Computed values

saddle point for gas-phase formation of Co(SiClF2)Cl from CoCl2 and SiF2 by insertion, quartet path, step 2 of 2 by ωB97X-D3(BJ) → length of the Co–Cl bond that is cleaved in the reaction 2.65 Å, MBO of the Co–Cl bond that breaks in the reaction 0.30, distance between the Co and Si atoms that become bonded in the reaction 2.32 Å, cobalt-silicon bond order from Mayer analysis for the bond that the reaction forms 0.91, distance between the Si and Cl atoms that become bonded in the reaction 2.15 Å, silicon-chlorine bond order from Mayer analysis for the bond that the reaction forms 0.92